First-principles data

rev-vdW-DF2//r2SCAN+rVV10 gives the etch step (*N)(*O)2Si(NH2) + HF(g) + H2O(g) → (*N)(*O)SiF(NH2) + *OH + H2O(g) (HF breaking the Si-O back bond, with H2O as the proton's relay) on amorphous Si2N2O with NH2, OH and NH surface densities of 1.7, 3.4 and 3.4 nm⁻², respectively (at the Si that starts bonded to O at 1.63, O at 1.64, N at 1.71 and N at 1.72 Å, whose 1.63 Å bond breaks, 1.18 nm² cell) (remark: not checked against measurements; one patch of a glass that a learned potential made; one site of one small amorphous model; the surface is metastable, as it has a lower form) a combined adsorption energy E_ads of both molecules in the pre-reaction complex (negative if favourable) of -1.61 eV and an overall reaction energy at the best site identified (reactants and products both separated) of -0.49 eV.
LAK on r2SCAN geometries predicts that an In atom (bonded to 5 O; 3.67 Å from the defect) at an O vacancy (charge +2; the missing O was bonded to 1 In and 2 Ga; nearest metals Ga at 2.1 Å, Ga at 2.2 Å, In at 2.9 Å, In at 3.3 Å and Ga at 3.4 Å) in In-Ga-O in the amorphous phase (In:Ga at. ratio 1:2) (remark: such values missed their lab check, which had only other elements; a learned potential made the glass) has a ¹¹⁵In nuclear quadrupole coupling constant (C_Q) of 310 MHz.
r2SCAN on r2SCAN+rVV10 geometries predicts that a C atom (in C6H17HfN2O; bonded to 2 H, N and C; C-N 1.49 Å, C-C 1.52 Å) of the adsorbed product of the step O-Hf(NEtMe)3* + H2O → O-Hf(NEtMe)2(OH)* + HNEtMe (earlier: Hf(NEtMe)4 binds at O-H and loses NEtMe as HNEtMe) on a-InGaZnO4 with OH coverage of 6.9 nm⁻² (coverage 0.86 per nm²) (remark: one small patch, and a learned potential made the glass; the surface is metastable, as it has a lower form; the product may have lower forms) has a ground-state partial charge on C from Bader analysis of 0.35 e, a Bader charge on C in the core-hole state, including the charge of the hole of -0.75 e and a screening electrons gained by the adsorbate with the core hole (Bader count, which overstates charge transfer) of 0.16.
HSE gives the N_{O}–N_{O} center in α-quartz GeO2 (charge +1, spin 1/2, about C1 symmetry, nucleus: Ge with 3 O at 1.71 to 1.74 Å and 1 N at 1.92 Å, 2.72 Å from the atom with the most spin) (remark: the isotropic part lacks core polarization) an a_iso(⁷³Ge) of 7.27 MHz and an anisotropic ⁷³Ge hyperfine coupling constant b (A∥ = a + 2b) of 0.39 MHz.
r2SCAN on r2SCAN+rVV10 geometries predicts that intact adsorbed ZrCp(NMe2)3 on bare NiSi (010) substrate (Pnma axes, b < a, c) (coverage 0.44 per nm²) (remark: the thin slab distorts; the surface is metastable, as it has a lower form; partly dissociated, with a bond stretched by over 18%) has a work function of the adsorbate-covered surface of 3.69 eV.
r2SCAN-D4//ωB97X-D3(BJ) predicts that gaseous MoCp2 (name: bis(cyclopentadienyl)molybdenum) has an adiabatic electron affinity EA_ad of 0.50 eV.
LAK on r2SCAN geometries predicts that a Ga atom (bonded to 4 O; 3.12 Å from the defect) at an O vacancy with two H 4.2 and 7.2 Å away (charge +2; as one H on metal and a hydroxyl; the missing O was bonded to 3 Ga; the metals nearest to the vacant site are Ga at 1.9 Å, Ga at 2.2 Å, Ga at 2.3 Å, Ga at 3.0 Å and Ga at 3.0 Å) in In-Ga-O in the amorphous phase (In:Ga at. ratio 1:5) (remark: such values missed their lab check; a learned potential made the glass) has a ⁷¹Ga C_Q of 20.2 MHz.
r2SCAN on r2SCAN+rVV10 geometries predicts that a freestanding Hf0.5Zr0.5O2 membrane with (001) faces and 6 cation layers, derived from the polar oIII polymorph (Pca2_1) (polar axis c, Hf and Zr in alternate planes, 1×2 cell, with 2 × (OH⁻ added on the positive face and H⁺ added on the negative face), doped with 1 Y for Hf and 1 interstitial H per 53 Å² cell, dopants in the outermost cation layer at the polarization's positive face) (remark: not checked against measurements; includes a lasting rearrangement of the host) has a solution energy for uptake of bixbyite Y2O3 and H2O and release of monoclinic HfO2 of -1.205 eV per Y.
optB88-vdW//rev-vdW-DF2 predicts that NiCl on the Ni-terminated (100) surface of δ-Ni2Si (axes b < a < c) bearing 5.7 Cl atoms per nm² (1.05 nm² cell) (remark: the same calculation in rev-vdW-DF2 missed its lab check on clean surfaces; an adsorbed state may be short-lived) has a formation energy w.r.t. Ni(s) + HCl(g) + H2(g) of -1.05 eV and a change in adsorption energy relative to the clean surface (positive = weaker binding) of 0.29 eV.
r²SCAN predicts that the Ru-S pair (Ru on Mo's site and S on Mo's site) in Mo (Im-3m) (108-site supercell, 4.65 Å apart, on lattice sites 4.46 Å apart, sharing 1 host neighbour) (remark: this method missed its lab check on indium's pairs in Cu and Ag) has a pair binding energy (positive when binding is favorable) of 0.037 eV.
HSE predicts that a Ge dangling bond (backed by two Ge and one Si) with added OH near the interface of SiO2 on relaxed Si0.25Ge0.75(001) (0.5 Å into the Si0.25Ge0.75 from interface 2) (remark: one site in one model; the site was built around H, so may be tight; a lower structure may be missing; not checked against measurements) has a free-radical OH binding energy (positive for binding), total charge 0 unchanged of 3.73 eV, an Eb(OH) relative to the isolated OH radical, Eb > 0 if bound, EF = EV of Si0.25Ge0.75 of 3.73 eV, an energy to remove the bound OH as a free radical, with EF at mid-gap of Si0.25Ge0.75 of 3.33 eV and an Eb(OH) relative to the isolated OH radical, Eb > 0 if bound, EF = EC of Si0.25Ge0.75 of 2.92 eV.
r2SCAN with HSE06 band edges predicts that Ru on Mg's site in MgZnO2 (Pmc21) (an ordered alloy) (remark: less sure for a partly filled d or f shell; an unsure finite-size correction; the host's gap may be too narrow) has a triple donor level (3+/2+) above Ev of 0.48 eV and a triple donor level (3+/2+) below Ec of 3.38 eV.
r2SCAN+rVV10 predicts that the reaction N(surface) + 3 HF(g) → 3 F(surface) + NH3(g) on GaN(10-10), bare before modification, with each of 3.0 N per nm² replaced by 3 F (0.99 nm² cell) (remark: not checked against measurements) has a mean energy of reaction for building up this coverage from zero of -3.80 eV and an average reaction energy from 2.0 per nm² to this coverage of -3.45 eV.
r2SCAN on HSE06 geometries gives the v_{N}–Si_{Al} center in wurtzite AlN (P6_3mc) (charge -1, spin 1/2, about Cs symmetry) an integrated spin density summed over all Al sites of 0.63 electrons, an integrated spin density summed over all N sites of 0.29 electrons and an integrated spin density summed over all Si sites of 0.08 electrons.
r²SCAN gives dissolved Re in MoP (P-6m2) (rich limits set by the pure elements or spontaneous vacancies, ignoring other compounds) (remark: not checked against measurements) an equilibrium Ea for interstitial diffusion from the ground-state site, Mo-rich of 7.42 eV and an equilibrium Ea for interstitial diffusion from the ground-state site, P-rich of 8.83 eV.
HSE06 ΔSCF on r2SCAN geometries gives an O atom (neighbours Zn at 1.82 Å (which has 3 O), Zn at 1.98 Å (4 O), Zn at 2.03 Å (4 O), Zn at 2.03 Å (4 O); 3.03 Å from the defect) at an O vacancy (charge +2; the missing O was bonded to 5 Zn; nearest metals Zn at 2.3 Å, Zn at 2.3 Å, Zn at 2.4 Å, Zn at 2.6 Å and Zn at 2.7 Å) in Ga-Zn-O in the amorphous phase (Ga:Zn at. ratio 1:5) (remark: not checked against measurements; a learned potential made the glass; includes a lasting rearrangement of the glass; without the cell's charged background, about 0.2 eV higher per unit of positive charge) an O 1s core-level shift (CLS) from the mean O binding energy in the pristine film of 0.80 eV.
HISS predicts that interstitial H near the interface of SiO2 on 4H-SiC(11-20) (1.8 Å into the amorphous SiO2 from interface 1, bonded to 1 O at charge +1, bonded to 1 O at charge -1) (remark: one site in one model; a metastable level in HSE06; the H stays a proton, with its electrons on the stack's own atoms; the same calculation in HSE06 missed its lab check) has a Fermi level above the 4H-SiC VBM at which charge states 0 and -1 have equal formation energy of 1.91 eV.
GGA-PBEsol gives interstitial Ti (Ti_{i}) diffusion in zinc-blende InP (F-43m) (path: the lowest for long-range travel, charge +4) a barrier height for migration of 2.10 eV.
r2SCAN+rVV10 predicts that cluster of 2 Re atoms on Ta(110) (lowest flat-lying form) has a d_min(Re-Re) in the cluster of 2.55 Å, a nearest-neighbor distance to a surface Ta atom of 2.41 Å, a net Bader charge of the cluster of -1.58 e, a Hirshfeld-partitioned net spin moment on the supported cluster of 0.0 μ_B and a cluster adhesion energy referenced to the unrelaxed gas-phase cluster in its supported shape (positive means bound) of 12.02 eV.
PBEsol (partly with r2SCAN force constants) + T-matrix gives the O_{N} defect in β-Si3N4 (P6_3/m) (2c (on the threefold axis) N site, charge -1) (remark: not checked against measurements; the defect's scattering is probably a little low; a charged defect's resonance can depend on the cell's size; this method makes the pure crystal's conductivity far too high) a lowest resonant phonon-scattering frequency, sharp or broad, from the scattering phase shifts of 5.1 THz.
r2SCAN+rVV10 gives the band of the Si-O stretch of O bonded to Si and Sn (mixed with the Sn-O stretch of O bonded to Si and Sn; one mode per cell) at the reacting site after the step Sn-O-H* + HfCl4 → Sn-O-HfCl3* + HCl (earlier: SnCl4 binds at O-H and loses Cl as HCl, then H2O replaces the grafted group's Cl with OH, releasing HCl (three times)) on α-cristobalite SiO2(101) with 4.9 single silanols per nm² (1.6 nm² cell) (remark: such values missed their lab check in r2SCAN+rVV10; the product may have lower forms) a vibrational frequency in the harmonic approximation of 1028 cm⁻¹ and a harmonic frequency of the deuterated isotopologue (D replacing H) of 1029 cm⁻¹.
HSE gives C_O + H near the interface of amorphous HfO2 on amorphous InGaZn4O7 (6.2 Å into the amorphous InGaZn4O7 from interface 1) (remark: one site in one model; this method missed its lab check) a C-13 Fermi contact hyperfine constant A_iso of the most spin-polarized atom, charge state +4 of 61.7 MHz.
PBE0-D3(BJ) on r2SCAN+rVV10 geometries predicts that the reaction Si-O + HBr → Si-Br + H-O of one molecule with one Si-O bond in Si4O5N2 with an amorphous structure (at one 1.66 Å bond picked as typical, with the attacked Si bonded to 3 O and 1 N, and the leaving O to 2 Si at an angle of 93° to the bond) (remark: not checked against measurements; a learned potential made the glass) has a pre-reaction complex (PRC) formation energy from the free gas molecule and the empty glass host of 1.30 eV.
ωB97M-V/SMD//B3LYP-D4 predicts that hydrolytic cleavage of the silicon–germanium bond of the SiGe model compound SiF3-GeH3 by H2O in an aqueous medium (3 further explicit waters, in pure water, associative path) (remark: this method missed its lab check) has an electronic energy ΔE of the product complex referenced to the free reactants of -107.0 kJ/mol.
HISS + one-dimensional multiphonon theory with HSE06 coupling gives the v_{O}–Ca_{Ga} center in monoclinic Ga2O3 (on the Ga site with 4 O neighbours at a mean 1.84 Å and the O site with 3 Ga neighbours at a mean 1.91 Å, net spin 1 μB at charge +2 and 0 μB at charge +1, in a metastable form at charge +1) (remark: the host also self-traps holes; the repulsion is overstated; such values missed their lab check badly, and real capture can be far faster) a direct multiphonon-emission cross section for valence-band hole capture at room temperature, q = +1 of 9.5e-20 cm².
rev-vdW-DF2 predicts that the reaction Al(N(CH3)2)3* → Al(N(CH3)2)2* + N(CH3)2* on Al-terminated θ-CuAl2(001) precovered with 2.2 Me-amd per nm² (1.83 nm² cell, Me-amd: N,N'-dimethylacetamidinate) (remark: this method missed its lab check on clean surfaces' barriers; the layer has a lower arrangement that the search missed; the layer rearranges into a higher form than its reference, and a lower one may exist; any barrier to entering the layer is left out) has an energy of the activated complex relative to the reactant in the gas phase of -0.70 eV.
r²SCAN gives the F-decorated V_O near the interface of SiO2 on Si0.75Ge0.25(110) strained to match Si (0.3 Å into the amorphous SiO2 from interface 1) (remark: one site in one model; not checked against measurements) an Eb (>0 bound) vs. interstitial F at 5.9 Å in a-SiO2, EF = E_VBM(Si0.75Ge0.25) of 1.39 eV, an E_bind(F) referenced to F interstitial 5.9 Å deep in a-SiO2, EF = (EV + EC)/2 of Si0.75Ge0.25, positive for binding of 0.84 eV and a F binding energy, EF at the bottom of the Si0.75Ge0.25 conduction band, reference interstitial F 5.9 Å into amorphous SiO2, positive when bound of 0.62 eV.
r2SCAN+rVV10 predicts that a 2-atom Mg cluster on TiN(111), with a full layer of F in the places of the next N (lowest flat-lying form) (remark: an idealized termination) has a d_min(Mg-Mg) in the cluster of 2.82 Å, a nearest-neighbor distance to a surface F atom of 1.98 Å, a Hirshfeld-partitioned net spin moment on the supported cluster of 0.0 μ_B and a cluster adhesion energy referenced to the unrelaxed gas-phase cluster in its supported shape (positive means bound) of 0.94 eV.
HSE06 ΔSCF on r2SCAN+rVV10 geometries gives an F atom (in F4W; bonded to W, and to Zr of the surface; F-W 2.18 Å, F-surface Zr 2.10 Å) of the adsorbed product of the step WF5* → WF4* + F* (earlier: WF6 dissociates at its bond to F) on pristine monoclinic ZrO2(-111) (coverage 0.75 per nm²) (remark: not checked against measurements; the product may have lower forms) a chemical shift ΔEb of the fluorine 1s binding energy relative to fluorine bonded to tungsten in WF6 vapour of -3.68 eV.
LAK on r2SCAN geometries gives an O atom (bonded to 2 In and 2 Ga; 3.95 Å from the defect) at interstitial H (charge +1; as a hydroxyl; nearest metals In at 2.4 Å, In at 2.4 Å, In at 2.7 Å, Ga at 2.7 Å and Ga at 2.9 Å) in In-Ga-O in the amorphous phase (In:Ga at. ratio 2:1) (remark: such values missed their lab check; a learned potential made the glass) a nuclear quadrupole coupling constant C_Q of ¹⁷O of 2.92 MHz.
RPBE on r2SCAN geometries predicts that a vanadium-on-Ni substitution in Ni3 Si1 (Pm-3m) (remark: not checked against measurements) has a dissolution energy of V with elemental bulk V and Ni as reference states of 0.51 eV.
GGA-PBEsol predicts that B2 Ti1 (P6/mmm) (AlB2-type structure, in shear on (10-10) along [-12-10], other stresses relaxed) has a τ_true(γ = 35%) of 59.0 GPa.